Simulation summary

| compound | case | method | remark | transition level above valence band of amorphous Al2O3 (-2/-3) [eV] | transition level below conduction band of amorphous Al2O3 (-2/-3) [eV] |
|---|---|---|---|---|---|
| near-interface V_As at the cation-terminated In₀.₅Ga₀.₅As(001)/Al₂O₃ interface | 2.0 Å into the In0.5Ga0.5As from interface 1, the upper cation-terminated (001) face of In0.5Ga0.5As against Al2O3, at a site bonded to 2 Ga + 2 In | HSE | one site in one model; one charge is only metastable; includes a wider rearrangement of the stack; not converged with the cell's size; this method missed its lab check | 3.64 | 1.80 |